wolframite-type MgMoO4 [P2/c] by DFT-r2SCAN -> density 4.69 g cm⁻³, energy relative to competing phases 6 meV per atom, E_coh per atom 5.60 eV/atom
Ti2Sc4Fe4Cu8O21 [P1, no. 1] by r2SCAN+U -> density 4.85 g cm⁻³